First-principles data

## sinoite (disilicon dinitride oxide), Ba_Si defect
HSE06 results
remark: the host's gap may be too narrow
(0/-1) level relative to the valence band maximum: 1.84 eV
(0/-1) level's depth below the conduction band minimum: 4.76 eV
(-1/-2) level relative to the valence band maximum: 2.89 eV
(-1/-2) level's depth below the conduction band minimum: 3.71 eV